| Compound | Symmetry | Functional | Result |
|---|---|---|---|
| CeNF | R-3m, no. 166 | r2SCAN + spin-orbit coupling | VB spin splitting 0.00 meV; α (VB spin splitting) 0.00 eV Å; magnitude of the conduction-band spin splitting 0.00 meV; spin-splitting coefficient αCB 0.00 eV Å |
| C18H12O6Si | P-1, no. 2 | r2SCAN + spin-orbit coupling | VB spin splitting 0.00 meV; α (VB spin splitting) 0.00 eV Å; magnitude of the conduction-band spin splitting 0.00 meV; spin-splitting coefficient αCB 0.00 eV Å |
| KAgSeF6 | P312, no. 149 | r2SCAN + spin-orbit coupling | VB spin splitting 0.00 meV; magnitude of the conduction-band spin splitting 0.00 meV; spin-splitting coefficient αCB 0.08 eV Å |
| Ce2CdN2Te2 | P42/nmc | r2SCAN + spin-orbit coupling | VB spin splitting 0.00 meV; α (VB spin splitting) 0.00 eV Å; magnitude of the conduction-band spin splitting 0.00 meV; spin-splitting coefficient αCB 0.00 eV Å |
| wurtzite CdTe | - | r2SCAN + spin-orbit coupling | VB spin splitting 0.00 meV; magnitude of the conduction-band spin splitting 0.00 meV; spin-splitting coefficient αCB 0.13 eV Å |
| C12H32N2O20P4Sn6 | P-1, no. 2 | r2SCAN + spin-orbit coupling | VB spin splitting 0.00 meV; α (VB spin splitting) 0.00 eV Å; magnitude of the conduction-band spin splitting 0.00 meV; spin-splitting coefficient αCB 0.00 eV Å |
| Ag2HgSiSe3S | Cm, no. 8 | r2SCAN + spin-orbit coupling | VB spin splitting 40 meV; α (VB spin splitting) 0.25 eV Å; magnitude of the conduction-band spin splitting 0.00 meV; spin-splitting coefficient αCB 0.17 eV Å |
| Ag5Au3S4 | P1, no. 1 | r2SCAN + spin-orbit coupling | VB spin splitting 5 meV; α (VB spin splitting) 0.09 eV Å; magnitude of the conduction-band spin splitting 14 meV |
| C12H8N2O4Se | C2/c, no. 15 | r2SCAN + spin-orbit coupling | VB spin splitting 0.00 meV; α (VB spin splitting) 0.00 eV Å; magnitude of the conduction-band spin splitting 0.00 meV; spin-splitting coefficient αCB 0.00 eV Å |
| Fr2ScInF6 | Fm-3m | r2SCAN + spin-orbit coupling | VB spin splitting 0.00 meV; α (VB spin splitting) 0.00 eV Å; magnitude of the conduction-band spin splitting 0.00 meV; spin-splitting coefficient αCB 0.00 eV Å |
| NaCdPSe4 | I-4, no. 82 | r2SCAN + spin-orbit coupling | VB spin splitting 8 meV; α (VB spin splitting) 0.14 eV Å; magnitude of the conduction-band spin splitting 0.00 meV |
| SrLuGe4N7 | P6_3mc, no. 186 | r2SCAN + spin-orbit coupling | VB spin splitting 0.00 meV; magnitude of the conduction-band spin splitting 0.00 meV |
| BaPt(AsO4)2 | C2/m, no. 12 | r2SCAN + spin-orbit coupling | VB spin splitting 0.00 meV; α (VB spin splitting) 0.00 eV Å; magnitude of the conduction-band spin splitting 0.00 meV; spin-splitting coefficient αCB 0.00 eV Å |
| ordered Sn0.5Ge0.5I2 | P2/m, no. 10 | r2SCAN + spin-orbit coupling | VB spin splitting 0.00 meV; α (VB spin splitting) 0.00 eV Å; magnitude of the conduction-band spin splitting 0.00 meV; spin-splitting coefficient αCB 0.00 eV Å |
| FrCa(CO3)F | P-62m, no. 189 | r2SCAN + spin-orbit coupling | VB spin splitting 0.00 meV; magnitude of the conduction-band spin splitting 0.00 meV |
| Al(NH3)2Br3 | C2/m, no. 12 | r2SCAN + spin-orbit coupling | VB spin splitting 0.00 meV; α (VB spin splitting) 0.00 eV Å; magnitude of the conduction-band spin splitting 0.00 meV; spin-splitting coefficient αCB 0.00 eV Å |
| C13H13NO4 | P-1, no. 2 | r2SCAN + spin-orbit coupling | VB spin splitting 0.00 meV; α (VB spin splitting) 0.00 eV Å; magnitude of the conduction-band spin splitting 0.00 meV; spin-splitting coefficient αCB 0.00 eV Å |
| C10H8N14O10 | P-1 | r2SCAN + spin-orbit coupling | VB spin splitting 0.00 meV; α (VB spin splitting) 0.00 eV Å; magnitude of the conduction-band spin splitting 0.00 meV; spin-splitting coefficient αCB 0.00 eV Å |
| RbCdInP2 | C2/m, no. 12 | r2SCAN + spin-orbit coupling | VB spin splitting 0.00 meV; α (VB spin splitting) 0.00 eV Å; magnitude of the conduction-band spin splitting 0.00 meV; spin-splitting coefficient αCB 0.00 eV Å |
| CrPHS | R3m | r2SCAN + spin-orbit coupling | VB spin splitting 68 meV; magnitude of the conduction-band spin splitting 3 meV |
| ordered AgAlSe0.5S1.5 | C2, no. 5 | r2SCAN + spin-orbit coupling | VB spin splitting 34 meV; magnitude of the conduction-band spin splitting 0.00 meV |
| C5H11N13O7 | P-1, no. 2 | r2SCAN + spin-orbit coupling | VB spin splitting 0.00 meV; α (VB spin splitting) 0.00 eV Å; magnitude of the conduction-band spin splitting 0.00 meV; spin-splitting coefficient αCB 0.00 eV Å |
| Na2Mg(H2P2O7)2·4H2O | P2_1/m, no. 11 | r2SCAN + spin-orbit coupling | VB spin splitting 0.00 meV; α (VB spin splitting) 0.00 eV Å; magnitude of the conduction-band spin splitting 0.00 meV; spin-splitting coefficient αCB 0.00 eV Å |
| CaLaO2I | P2_1/m, no. 11 | r2SCAN + spin-orbit coupling | VB spin splitting 0.00 meV; α (VB spin splitting) 0.00 eV Å; magnitude of the conduction-band spin splitting 0.00 meV; spin-splitting coefficient αCB 0.00 eV Å |
| RbKPoSe4 | Cm, no. 8 | r2SCAN + spin-orbit coupling | VB spin splitting 0.00 meV; magnitude of the conduction-band spin splitting 25 meV |
| C14H14Br2N4Pb | P2/c | r2SCAN + spin-orbit coupling | VB spin splitting 0.00 meV; α (VB spin splitting) 0.00 eV Å; magnitude of the conduction-band spin splitting 0.00 meV; spin-splitting coefficient αCB 0.00 eV Å |
| Sr2AlSiP | P2_1/m, no. 11 | r2SCAN + spin-orbit coupling | VB spin splitting 0.00 meV; α (VB spin splitting) 0.00 eV Å; magnitude of the conduction-band spin splitting 0.00 meV; spin-splitting coefficient αCB 0.00 eV Å |
| C5H5N9 | P-1 | r2SCAN + spin-orbit coupling | VB spin splitting 0.00 meV; α (VB spin splitting) 0.00 eV Å; magnitude of the conduction-band spin splitting 0.00 meV; spin-splitting coefficient αCB 0.00 eV Å |
| clinopyroxene ZnSiO3 | C2/c | r2SCAN + spin-orbit coupling | VB spin splitting 0.00 meV; α (VB spin splitting) 0.00 eV Å; magnitude of the conduction-band spin splitting 0.00 meV; spin-splitting coefficient αCB 0.00 eV Å |
| LaSnTe3 | C2/m, no. 12 | r2SCAN + spin-orbit coupling | VB spin splitting 0.00 meV; α (VB spin splitting) 0.00 eV Å; magnitude of the conduction-band spin splitting 0.00 meV; spin-splitting coefficient αCB 0.00 eV Å |
| LiGaS2 | Pna2_1, no. 33 | r2SCAN + spin-orbit coupling | VB spin splitting 0.00 meV; α (VB spin splitting) 0.05 eV Å; magnitude of the conduction-band spin splitting 0.00 meV |
| CsTlCl3 | I4/m, no. 87 | r2SCAN + spin-orbit coupling | VB spin splitting 0.00 meV; α (VB spin splitting) 0.00 eV Å; magnitude of the conduction-band spin splitting 0.00 meV; spin-splitting coefficient αCB 0.00 eV Å |